DFT results

* B2Al4P5As (space group #156), +1.5% biaxial strain in the (0001) plane: GGA-PBEsol energy difference ΔE with respect to the unstrained lattice 4.576 meV per atom, direction-averaged in-plane stress σip (positive for tension) 2.686 GPa
* GaO (space group #71), at 8 GPa: r2SCAN meta-GGA (remark: without LO-TO splitting) highest Γ-point phonon frequency 632 cm^-1
* MoWSi2 (space group #11): HSE06 hybrid DFT DOS near EF (about ±0.2 eV) 0.048 states/eV per atom
* GaTaO4 (space group F-43m): mBEEF E_form -2.63 eV atom⁻¹
* Co3Cu2Ge (space group Cmmm): MACE-MPA-0 (machine-learned potential) modulus of rigidity (Hill average) 70.02 GPa, Hill-averaged Young's modulus 185.3 GPa, Poisson's ratio (Voigt–Reuss–Hill average) 0.323, longitudinal wave velocity of the polycrystalline aggregate 5.456 km/s, aggregate shear-wave velocity VS 2.789 km/s, Debye temperature from elastic wave velocities 411.2 K
* MoZrN (space group #129), -0.5% uniaxial strain along [110]: GGA-PBEsol bulk resistivity at room temperature 17.5 micro-ohm cm
* ScTiCo2 (space group Cmmm): DFT-LDA magnetic moment per atom 0.00 μB per atom
* HgCdZnSe2Te (space group #8): HSE06 hybrid DFT E_form -0.58 eV atom⁻¹